In₂Hf₆N [P3̄m1]
functional: DFT-r2SCAN
E_f: -0.58 eV/atom

Sr₂MnCO₃F₅ [P2₁/c]
functional: r²SCAN+U
bulk modulus B: 55 GPa